{"compound": "Rh5Pt3", "space_group": "I-4m2", "method": "MACE-MPA-0 (machine-learned potential)", "incompressibility [GPa]": 264}
{"compound": "Cu2Se", "space_group": "Cmcm", "method": "PBEsol", "incompressibility [GPa]": 53}
{"compound": "cubic CeO2", "experimental value": "bulk modulus 230 GPa (fluorite)", "method": "rVV10+U", "incompressibility [GPa]": 182}
{"compound": "Nb2TiMo", "space_group": "P4/mmm, No. 123", "method": "r2SCAN", "incompressibility [GPa]": 169}
{"compound": "Mn2Co4AlSn", "space_group": "R-3m, No. 166", "method": "PET-OMat-S (machine-learned potential)", "incompressibility [GPa]": 175}
{"compound": "TiFe2Si3", "space_group": "Cmmm, No. 65", "method": "r2SCAN", "incompressibility [GPa]": 169}
{"compound": "Co5Cu7", "space_group": "Cmmm, No. 65", "method": "EAM (force field)", "incompressibility [GPa]": 131}
{"compound": "Pb2SnSeTe2", "space_group": "Immm", "method": "PET-OMat-S (machine-learned potential)", "incompressibility [GPa]": 42}
{"compound": "CrB3", "space_group": "R-3m", "method": "r2SCAN", "incompressibility [GPa]": 268}
{"compound": "PbCl2-type CaF2", "experimental value": "bulk modulus 74.5 GPa (PbCl2 type)", "method": "PBEsol", "incompressibility [GPa]": 80}
{"compound": "MnFeCo2Ni4", "space_group": "Pmm2, No. 25", "method": "SevenNet-0 (machine-learned potential)", "incompressibility [GPa]": 164}
{"compound": "ZnPtF6", "space_group": "R-3, No. 148", "method": "SevenNet-0 (machine-learned potential)", "incompressibility [GPa]": 34}
{"compound": "Ca2CdTe3", "space_group": "Immm, No. 71", "method": "PBEsol", "incompressibility [GPa]": 44}
{"compound": "Mg2LuWO6", "space_group": "C2/m, No. 12", "method": "PET-OMAD-S (machine-learned potential)", "incompressibility [GPa]": 130}
{"compound": "SrMnAs", "space_group": "P4/nmm", "system": "at 4.5 GPa", "method": "PET-OMat-S (machine-learned potential)", "incompressibility [GPa]": 61}
{"compound": "CdSeO4", "space_group": "Cmcm, No. 63", "method": "PBEsol", "incompressibility [GPa]": 51}
{"compound": "Te", "space_group": "Pm-3m, No. 221", "experimental value": "Te (P3121): bulk modulus 24 GPa", "method": "WC", "incompressibility [GPa]": 59}
{"compound": "KHgCl3", "space_group": "Pm-3m, No. 221", "method": "HSE06", "incompressibility [GPa]": 33}
{"compound": "C5H5Cl3GaN", "space_group": "P21/c, No. 14", "method": "PET-MAD-S 1.6+D3(BJ) (machine-learned potential)", "incompressibility [GPa]": 9}
{"compound": "Ca2PbBr6", "space_group": "P-31m", "method": "PBEsol+D3(BJ)", "incompressibility [GPa]": 23}
{"compound": "Ti2CoNiGe2", "space_group": "Pmc21, No. 26", "method": "PET-OMat-S (machine-learned potential)", "incompressibility [GPa]": 156}
{"compound": "Sr2AuGa", "space_group": "Amm2, No. 38", "method": "HSE06", "incompressibility [GPa]": 31}
{"compound": "Cd5OSe4", "space_group": "I-4m2, No. 119", "method": "r2SCAN", "incompressibility [GPa]": 59}
{"compound": "TiNi5", "space_group": "Cmmm, No. 65", "method": "HSE06", "incompressibility [GPa]": 209}